Compound; Space group; Case; Theory; Result
Na2CoSiO4; C2/m; -; PBE; average distance from the Si site to its 6 nearest neighbors 1.856 angstrom
ZrNbCN; P4/mmm; -; PET-OMAD-S (machine-learned potential); average volume per atom 11.4 Å3/atom
FePb2; P42/mnm; -; PBE; theoretical E_g 0.00 eV
niobium phosphide; I41md; -1.6% biaxial strain in the (100) plane; PBEsol; "strain energy 7.990 meV atom⁻¹; mean in-plane stress (negative in compression) -5.151 GPa"
NdLaSe6; -; sheet, on the lattice of NdLaTe6; PBEsol; "average nearest-neighbor distance ⟨d_NN⟩ 3.016 angstrom; vertical height h between the lowest and highest atoms 8.154 angstrom; d_avg (Se site to first-shell neighbours) 3.099 angstrom"
CrHfN2; P4/mmm; -; r²SCAN; "D(E) averaged from about 0.2 eV below to about 0.2 eV above E_F 0.314 states/eV per atom; mean magnitude of the group velocity on the Fermi surface 6.055 10⁵ m/s; spin polarisation in the vicinity of the Fermi level 40.01 %; maximum spin magnetic moment on a single atom 3.068 μ_B"
Mg2HfGeO6; R3; -; SevenNet-l3i5 (machine-learned potential); "elastic tensor component C44 68.70 GPa; VRH Poisson's ratio 0.276; polycrystalline P-wave velocity 6.425 km s⁻¹; S-wave velocity of the polycrystalline material 3.573 km s⁻¹; θ_D from the mean sound velocity 535.0 K"
Al8NaBa; Cmmm; -; PET-OMAD-S (machine-learned potential); average volume per atom 22.1 Å3/atom